DFT results

[r²SCAN] monoclinic Ni₃VW₂O₁₂ (space group P2/c): shear modulus G = 76 GPa, modulus of elasticity = 197 GPa